DFT results

AuCe₂Si₃ in #187 by r2SCAN → electrons per atom (filled shells, Ce 5d) 2.4, band centre from the Fermi level (filled shells, Ce 5d) -2.29 eV, electrons per atom (filled shells, Ce 4f) 1.1, band centre from the Fermi level (filled shells, Ce 4f) -0.34 eV, electrons per atom (filled shells, Au 5d) 9.4, band centre from the Fermi level (filled shells, Au 5d) -5.48 eV
ε-indium(II) selenide in #187 by r²SCAN+rVV10 → bulk over shear modulus 1.80, longitudinal sound speed 2.97 km/s, transverse sound speed 1.68 km/s, mean sound speed 1.87 km/s, Debye temperature 180 K, minimum lattice thermal conductivity 0.37 W/(m K) [experiment: InSe (hexagonal): Debye temperature = 190 K]